mTASK predicts that Rb$_2$AuCl [#160] (remark: doubtful) has a hole mass (harmonic mean over directions) of 4.792 m_e.